{"formula": "LiCuSnS3", "sg": "P21/m", "xc": "HSE06 hybrid DFT", "computed band gap [eV]": 1.15}